Computed values

According to HSE06 hybrid DFT, interstitial H near the interface of Si3N4 on the polar faces of Al0.25Ga0.75N (1.4 Å into the amorphous Si3N4 from interface 1, the metal face, (0001), of Al0.25Ga0.75N against Si3N4, bonded to 1 N at charge +1, bonded to 1 Si at charge -1) (remark: one site in one model; one charge is only metastable; the H stays a proton, with its electrons on the stack's own atoms; this method missed its lab check) has an optical (vertical) defect level for charge 0 → +1, referenced to the valence band edge of Al0.25Ga0.75N of 2.86 eV, an E_rel (q: 0 → +1, after the vertical transition) of 1.09 eV and a total mass-weighted displacement, +1/0 of 3.4 amu^½ Å. According to HSE06 hybrid DFT, nitrogen vacancy near the Al2O3/Al0.25Ga0.75N(0001) interface (interface 1: Al2O3 on the (0001) Ga-terminated face of Al0.25Ga0.75N, site 1.5 Å into the Al0.25Ga0.75N, 1 Al + 3 Ga bonded) (remark: one site in one model; a metastable level; this method missed its lab check; includes rebonding) has an optical (vertical) defect level for charge 0 → -1, referenced to the valence band edge of Al0.25Ga0.75N of 4.26 eV, an E_rel (q: 0 → -1, after the vertical transition) of 0.93 eV, an optical (vertical) defect level for charge -1 → 0, referenced to the valence band edge of Al0.25Ga0.75N of 2.36 eV, an E_rel (q: -1 → 0, after the vertical transition) of 0.97 eV and a total mass-weighted displacement, 0/-1 of 3.3 amu^½ Å.